Relaxed structures from a DFT study of interstitial B at the 30° Shockley partial in C (Fd-3m)

They can include metastable forms and reference structures, such as a clean host or a free molecule. Learned potentials proposed many of the starting structures, and made any amorphous part.

The defect in the dipole's cell (BC576, net moment 1 μB), relaxed in r2SCAN:
577
Lattice="13.4648 -12.3769 0.6472 12.7765 12.3769 -0.4994 0 0 10.0687" pbc="T T T"
C 7.854 5.918 -0.193
C 10.814 3.849 -0.063
C 16.622 4.38 -0.076
C 12.258 5.907 -0.056
C 16.611 5.912 -0.085
C 9.328 6.43 -0.119
C 18.055 6.432 -0.125
C 9.345 7.986 -0.112
C 9.402 1.782 -0.03
C 13.776 1.798 0.005
C 10.848 2.308 -0.023
C 15.212 2.318 -0.016
C 15.182 3.858 -0.046
C 12.268 4.365 -0.048
C 13.713 6.419 -0.049
C 13.722 7.96 -0.032
C 10.821 8.487 -0.04
C 15.172 8.469 -0.04
C 10.857 10.032 0.032
C 15.195 10.009 -0.002
C 12.332 10.546 0.042
C 8.115 -0.292 0.131
C 9.507 0.237 0.072
C 8.141 -1.853 0.205
C 6.735 -3.94 0.314
C 19.782 -3.88 0.313
C 6.734 -2.454 0.304
C 5.28 -4.429 0.377
C 3.852 -1.86 0.471
C 3.886 -0.282 0.564
C 2.505 0.25 0.63
C 2.628 1.814 0.746
C 25.882 -0.261 0.779
C 24.466 0.273 0.828
C 4.129 2.316 0.804
C 4.159 3.862 0.859
C 21.674 2.415 1.022
C 21.684 3.928 1.023
C 5.643 4.359 0.969
C 7.122 6.458 1.022
C 21.608 -1.421 1.128
C 21.59 -0.039 1.05
C 20.229 1.935 1.143
C 8.607 3.843 1.13
C 18.788 4.415 1.116
C 18.782 5.933 1.11
C 6.026 -0.437 1.202
C 7.182 1.744 1.15
C 15.951 1.808 1.243
C 8.638 2.294 1.18
C 17.379 2.338 1.2
C 13.004 3.852 1.22
C 17.353 3.876 1.171
C 10.071 4.364 1.171
C 14.451 4.368 1.212
C 10.063 5.913 1.16
C 14.44 5.906 1.205
C 11.529 6.424 1.197
C 15.886 6.421 1.187
C 11.543 7.968 1.22
C 15.891 7.953 1.197
C 13.006 8.479 1.239
C 14.576 -0.258 1.323
C 18.913 -0.209 1.295
C 7.346 0.203 1.349
C 11.657 0.251 1.327
C 16.009 0.264 1.295
C 11.594 1.793 1.26
C 13.037 2.311 1.253
C 13.044 10.024 1.289
C 14.498 10.537 1.286
C 11.751 -10.531 1.402
C 13.207 -10.024 1.397
C 13.24 -8.481 1.436
C 14.7 -7.975 1.447
C 11.786 -4.373 1.449
C 13.23 -3.859 1.435
C 13.195 -2.318 1.4
C 10.286 -1.815 1.414
C 14.635 -1.801 1.387
C 19.025 -1.757 1.438
C 10.226 -0.272 1.356
C 10.354 -7.948 1.481
C 10.354 -6.42 1.485
C 14.709 -6.431 1.462
C 11.8 -5.909 1.462
C 16.17 -5.923 1.487
C 16.158 -4.375 1.473
C 8.885 -3.88 1.497
C 17.618 -3.856 1.504
C 8.86 -2.344 1.463
C 17.575 -2.301 1.455
C 20.226 0.478 1.517
C 19.114 -6.45 1.604
C 7.455 -5.932 1.565
C 7.449 -4.414 1.559
C 6.009 -1.909 1.552
C 20.59 -4.335 1.654
C 4.558 -3.917 1.66
C 4.574 -2.393 1.675
C 22.097 -3.829 1.785
C 4.738 0.213 1.796
C 1.788 -0.271 1.872
C 0.372 0.261 1.915
C 22.27 -2.259 2.028
C 23.702 -1.798 2.008
C 23.773 -0.218 2.096
C 4.864 1.765 2.058
C 22.408 0.395 2.205
C 22.412 1.919 2.252
C 6.385 2.247 2.298
C 6.384 3.824 2.277
C 7.858 4.357 2.345
C 20.959 4.437 2.305
C 7.857 5.926 2.324
C 19.502 2.47 2.38
C 19.5 3.95 2.366
C 16.624 4.38 2.441
C 16.613 5.913 2.432
C 9.331 6.436 2.397
C 18.057 6.433 2.392
C 9.349 7.993 2.418
C 18.129 0.283 2.521
C 9.393 1.781 2.49
C 13.779 1.798 2.522
C 18.099 1.85 2.459
C 10.845 2.306 2.494
C 15.216 2.318 2.5
C 10.812 3.849 2.453
C 15.184 3.858 2.47
C 12.268 4.365 2.468
C 12.259 5.907 2.461
C 13.714 6.42 2.468
C 13.725 7.961 2.486
C 10.833 8.491 2.486
C 15.178 8.472 2.477
C 15.211 10.014 2.514
C 13.915 -10.547 2.641
C 12.457 -1.805 2.647
C 12.404 -0.262 2.594
C 16.731 -0.244 2.576
C 9.468 0.239 2.602
C 13.837 0.256 2.572
C 10.915 10.041 2.575
C 12.359 10.548 2.585
C 11.064 -9.982 2.698
C 15.387 -10.035 2.66
C 11.08 -8.456 2.722
C 15.424 -8.492 2.706
C 12.526 -7.955 2.706
C 12.529 -6.42 2.716
C 13.981 -5.912 2.715
C 9.616 -4.383 2.744
C 13.967 -4.372 2.703
C 11.054 -3.863 2.708
C 15.419 -3.858 2.71
C 11.023 -2.324 2.674
C 15.381 -2.316 2.67
C 8.118 -1.835 2.727
C 16.824 -1.79 2.669
C 8.024 -0.301 2.659
C 16.898 -7.989 2.75
C 8.183 -6.429 2.802
C 16.909 -6.437 2.764
C 9.627 -5.912 2.757
C 18.381 -5.923 2.825
C 18.378 -4.359 2.802
C 6.716 -3.898 2.836
C 6.701 -2.353 2.825
C 19.88 -2.265 2.838
C 5.277 -4.42 2.895
C 19.861 -3.823 2.867
C 3.888 -1.859 2.986
C 3.992 -0.302 3.068
C 2.554 0.246 3.13
C 21.458 -1.756 3.202
C 20.274 0.451 3.197
C 25.887 -0.256 3.316
C 2.641 1.811 3.257
C 4.135 2.309 3.316
C 21.603 -0.181 3.384
C 24.475 0.286 3.362
C 4.163 3.86 3.373
C 21.682 2.428 3.525
C 21.685 3.936 3.542
C 5.644 4.357 3.483
C 7.121 6.447 3.544
C 20.257 1.922 3.559
C 8.603 3.839 3.646
C 18.786 4.419 3.646
C 18.781 5.936 3.637
C 7.16 1.737 3.676
C 8.631 2.288 3.699
C 17.376 2.339 3.723
C 13.005 3.851 3.736
C 17.352 3.878 3.695
C 10.07 4.36 3.686
C 14.451 4.368 3.728
C 10.064 5.909 3.675
C 14.44 5.905 3.721
C 11.531 6.42 3.714
C 15.886 6.419 3.704
C 11.547 7.964 3.739
C 15.89 7.951 3.716
C 14.574 -0.257 3.847
C 18.969 -0.203 3.754
C 11.661 0.25 3.835
C 16.004 0.264 3.821
C 11.595 1.792 3.774
C 15.949 1.809 3.766
C 13.038 2.311 3.768
C 13.012 8.477 3.758
C 13.06 10.022 3.811
C 14.508 10.536 3.806
C 11.759 -10.525 3.93
C 13.212 -10.019 3.92
C 13.195 -2.318 3.917
C 10.287 -1.815 3.925
C 14.636 -1.801 3.905
C 10.233 -0.271 3.862
C 7.269 0.201 3.933
C 13.242 -8.478 3.955
C 14.703 -7.971 3.965
C 10.355 -7.944 4
C 10.355 -6.418 4.004
C 14.712 -6.428 3.979
C 11.801 -5.907 3.98
C 16.175 -5.918 4.004
C 11.786 -4.372 3.967
C 16.166 -4.369 3.988
C 8.885 -3.88 4.008
C 13.23 -3.858 3.952
C 17.632 -3.845 4.02
C 8.861 -2.344 3.975
C 17.604 -2.295 3.966
C 19.083 -1.741 3.981
C 19.117 -6.452 4.12
C 7.455 -5.931 4.076
C 7.45 -4.414 4.067
C 20.598 -4.361 4.183
C 4.554 -3.92 4.183
C 4.564 -2.401 4.212
C 5.984 -1.906 4.162
C 22.083 -3.865 4.315
C 22.128 -2.308 4.428
C 1.802 -0.272 4.382
C 4.659 0.218 4.38
C 0.386 0.261 4.424
C 23.628 -1.808 4.478
C 5.97 -0.434 4.525
C 23.705 -0.239 4.605
C 4.843 1.773 4.586
C 22.26 0.317 4.677
C 22.36 1.872 4.746
C 6.377 2.257 4.818
C 6.38 3.824 4.795
C 20.96 4.426 4.823
C 7.856 5.912 4.841
C 19.538 2.355 4.888
C 19.521 3.9 4.878
C 7.857 4.351 4.862
C 16.611 5.912 4.95
C 9.331 6.421 4.911
C 18.055 6.433 4.911
C 9.344 7.972 4.93
C 18.213 0.294 5.03
C 9.402 1.78 5.003
C 13.775 1.798 5.039
C 18.12 1.83 4.972
C 10.849 2.306 5.009
C 15.211 2.319 5.017
C 10.815 3.845 4.968
C 15.182 3.858 4.988
C 12.269 4.363 4.984
C 16.621 4.381 4.959
C 12.26 5.903 4.978
C 13.714 6.418 4.985
C 13.725 7.957 5.004
C 10.823 8.483 4.995
C 15.174 8.468 4.996
C 15.201 10.008 5.036
C 12.396 -0.262 5.111
C 16.766 -0.246 5.081
C 9.507 0.236 5.105
C 13.829 0.255 5.09
C 10.87 10.03 5.063
C 12.341 10.545 5.084
C 13.923 -10.547 5.157
C 11.041 -10.008 5.213
C 15.391 -10.036 5.175
C 11.067 -8.47 5.24
C 15.425 -8.493 5.221
C 12.52 -7.963 5.224
C 12.526 -6.424 5.233
C 13.98 -5.914 5.232
C 13.967 -4.372 5.218
C 11.051 -3.863 5.225
C 15.42 -3.858 5.224
C 11.018 -2.324 5.19
C 15.384 -2.314 5.18
C 8.141 -1.853 5.239
C 12.452 -1.805 5.163
C 16.838 -1.789 5.179
C 8.115 -0.293 5.165
C 16.899 -7.992 5.266
C 8.179 -6.429 5.321
C 16.908 -6.439 5.28
C 9.625 -5.913 5.275
C 18.379 -5.928 5.341
C 9.612 -4.383 5.261
C 18.375 -4.364 5.318
C 6.735 -3.94 5.349
C 6.734 -2.454 5.339
C 5.28 -4.428 5.412
C 19.85 -3.833 5.385
C 19.85 -2.256 5.365
C 3.855 -1.861 5.509
C 21.384 -1.773 5.642
C 3.887 -0.283 5.6
C 2.507 0.25 5.666
C 25.884 -0.262 5.816
C 2.63 1.814 5.781
C 4.129 2.314 5.838
C 21.509 -0.216 5.932
C 24.464 0.27 5.859
C 4.159 3.859 5.892
C 21.668 2.393 6.049
C 5.64 4.353 6.001
C 21.681 3.917 6.058
C 18.782 5.932 6.147
C 7.116 6.434 6.058
C 6.026 -0.438 6.237
C 7.182 1.742 6.184
C 20.231 1.903 6.163
C 8.638 2.291 6.213
C 17.376 2.339 6.234
C 8.607 3.835 6.162
C 17.352 3.877 6.205
C 10.073 4.353 6.2
C 14.451 4.367 6.247
C 18.787 4.412 6.151
C 10.067 5.892 6.186
C 14.44 5.905 6.239
C 11.53 6.416 6.229
C 15.887 6.42 6.222
C 15.892 7.952 6.233
C 18.889 -0.212 6.337
C 16.003 0.266 6.327
C 11.594 1.793 6.294
C 15.948 1.809 6.276
C 13.037 2.311 6.286
C 13.004 3.851 6.254
C 11.544 7.961 6.251
C 13.006 8.475 6.273
C 13.042 10.02 6.323
C 14.497 10.535 6.323
C 11.752 -10.538 6.438
C 13.208 -10.026 6.433
C 13.191 -2.318 6.43
C 10.285 -1.815 6.448
C 14.629 -1.802 6.415
C 10.226 -0.272 6.39
C 14.572 -0.257 6.354
C 7.347 0.201 6.383
C 11.657 0.251 6.361
C 13.239 -8.484 6.471
C 10.35 -7.955 6.517
C 14.7 -7.976 6.481
C 10.352 -6.424 6.521
C 14.709 -6.432 6.495
C 11.798 -5.912 6.496
C 16.171 -5.923 6.519
C 11.784 -4.375 6.483
C 16.157 -4.376 6.503
C 8.884 -3.88 6.532
C 13.227 -3.86 6.467
C 17.618 -3.856 6.534
C 8.859 -2.344 6.498
C 17.579 -2.306 6.48
C 19.04 -1.761 6.508
C 20.213 0.425 6.508
C 19.112 -6.46 6.637
C 7.454 -5.932 6.601
C 7.449 -4.414 6.594
C 6.01 -1.909 6.587
C 20.587 -4.379 6.69
C 4.558 -3.917 6.696
C 4.575 -2.394 6.711
C 22.076 -3.889 6.81
C 4.738 0.212 6.831
C 22.104 -2.332 6.861
C 1.784 -0.273 6.908
C 0.365 0.257 6.949
C 23.615 -1.825 6.968
C 23.738 -0.258 7.098
C 4.863 1.762 7.092
C 22.355 0.272 7.172
C 22.388 1.854 7.254
C 6.383 2.243 7.332
C 6.381 3.815 7.311
C 20.957 4.426 7.337
C 19.504 2.445 7.407
C 19.502 3.935 7.397
C 7.856 4.344 7.378
C 7.853 5.899 7.354
C 9.334 6.398 7.415
C 18.057 6.432 7.427
C 9.348 7.925 7.421
C 9.393 1.78 7.525
C 18.093 1.846 7.491
C 10.846 2.305 7.529
C 15.214 2.318 7.534
C 10.813 3.846 7.488
C 15.184 3.857 7.505
C 12.268 4.363 7.503
C 16.624 4.379 7.476
C 12.259 5.905 7.495
C 16.613 5.912 7.467
C 13.714 6.419 7.502
C 13.724 7.96 7.52
C 10.818 8.471 7.507
C 15.177 8.471 7.511
C 15.208 10.013 7.549
C 12.403 -0.262 7.628
C 16.715 -0.245 7.606
C 9.468 0.239 7.637
C 13.835 0.256 7.606
C 18.11 0.284 7.553
C 13.778 1.798 7.556
C 10.854 10.022 7.574
C 12.326 10.541 7.598
C 13.913 -10.552 7.676
C 11.048 -10.015 7.724
C 15.385 -10.038 7.694
C 15.42 -8.496 7.74
C 12.519 -7.966 7.74
C 12.524 -6.427 7.75
C 13.976 -5.917 7.748
C 13.961 -4.376 7.734
C 11.053 -3.864 7.742
C 15.409 -3.863 7.738
C 11.022 -2.325 7.708
C 15.362 -2.318 7.69
C 12.455 -1.805 7.68
C 16.793 -1.797 7.685
C 8.024 -0.301 7.693
C 11.069 -8.474 7.754
C 16.894 -7.995 7.783
C 8.182 -6.434 7.836
C 16.902 -6.445 7.796
C 9.626 -5.916 7.791
C 9.615 -4.385 7.778
C 18.36 -4.378 7.829
C 19.808 -2.286 7.843
C 8.118 -1.835 7.762
C 18.371 -5.938 7.856
C 5.278 -4.42 7.93
C 6.716 -3.898 7.871
C 19.834 -3.856 7.886
C 6.701 -2.353 7.86
C 3.887 -1.86 8.021
C 21.378 -1.815 8.074
C 3.99 -0.303 8.103
C 2.551 0.244 8.164
C 20.258 0.409 8.22
C 25.866 -0.266 8.342
C 2.639 1.807 8.291
C 4.132 2.305 8.35
C 21.569 -0.243 8.391
C 24.444 0.262 8.387
C 4.159 3.853 8.407
C 21.675 2.396 8.543
C 5.638 4.347 8.517
C 20.253 1.891 8.589
C 21.683 3.917 8.566
C 7.108 6.422 8.57
C 7.159 1.736 8.712
C 8.631 2.287 8.735
C 8.602 3.836 8.683
C 17.352 3.876 8.728
C 10.07 4.358 8.724
C 18.788 4.412 8.677
C 10.063 5.904 8.709
C 18.782 5.932 8.669
C 11.528 6.419 8.748
C 15.885 6.419 8.738
C 18.934 -0.221 8.775
C 11.595 1.793 8.81
C 15.947 1.809 8.8
C 13.037 2.311 8.803
C 17.376 2.338 8.757
C 13.004 3.851 8.771
C 14.451 4.368 8.764
C 14.439 5.905 8.756
C 11.542 7.964 8.768
C 15.889 7.951 8.751
C 13.005 8.477 8.788
C 13.039 10.02 8.835
C 14.497 10.536 8.834
C 14.629 -1.802 8.937
C 10.233 -0.271 8.898
C 14.57 -0.258 8.882
C 11.661 0.251 8.871
C 15.999 0.264 8.856
C 11.745 -10.543 8.958
C 13.203 -10.029 8.951
C 13.236 -8.486 8.988
C 10.351 -7.955 9.03
C 14.697 -7.978 8.999
C 10.352 -6.424 9.037
C 14.705 -6.435 9.012
C 11.798 -5.912 9.013
C 16.165 -5.928 9.036
C 11.784 -4.375 9.001
C 16.149 -4.382 9.018
C 8.885 -3.881 9.043
C 13.228 -3.86 8.986
C 17.598 -3.865 9.041
C 8.861 -2.344 9.009
C 13.191 -2.319 8.951
C 17.529 -2.308 8.959
C 10.287 -1.815 8.96
C 18.95 -1.785 8.956
C 7.269 0.201 8.968
C 7.455 -5.934 9.109
C 7.45 -4.415 9.1
C 19.105 -6.47 9.153
C 20.57 -4.41 9.192
C 4.553 -3.92 9.217
C 22.112 -2.469 9.241
C 4.563 -2.401 9.246
C 5.983 -1.906 9.197
C 22.081 -3.954 9.276
C 1.795 -0.273 9.412
C 4.658 0.218 9.414
C 23.578 -1.841 9.489
C 0.375 0.257 9.453
C 5.969 -0.434 9.56
C 23.679 -0.257 9.638
C 4.842 1.773 9.621
C 22.262 0.319 9.722
C 22.36 1.872 9.772
C 6.379 3.824 9.831
C 6.377 2.257 9.854
C 19.539 2.351 9.923
C 19.522 3.897 9.908
C 7.856 4.354 9.899
C 20.961 4.421 9.852
C 18.121 1.828 10.005
C 12.396 -0.262 10.147
C 16.764 -0.248 10.116
C 13.829 0.255 10.126
C 18.216 0.292 10.062
C 13.916 -10.552 10.189
C 11.038 -10.011 10.242
C 15.387 -10.04 10.209
C 11.02 -2.324 10.226
C 15.376 -2.315 10.217
C 19.596 -2.323 10.238
B 21.029 -2.078 10.15
C 12.454 -1.805 10.199
C 16.818 -1.791 10.208
C 11.066 -8.472 10.271
C 15.421 -8.498 10.255
C 12.518 -7.965 10.257
C 16.892 -7.999 10.3
C 16.898 -6.452 10.314
C 12.525 -6.426 10.267
C 9.625 -5.915 10.308
C 13.978 -5.916 10.266
C 9.613 -4.384 10.295
C 13.964 -4.374 10.254
C 18.341 -4.401 10.347
C 11.052 -3.863 10.26
C 15.416 -3.86 10.259
C 8.18 -6.432 10.351
C 18.36 -5.947 10.373
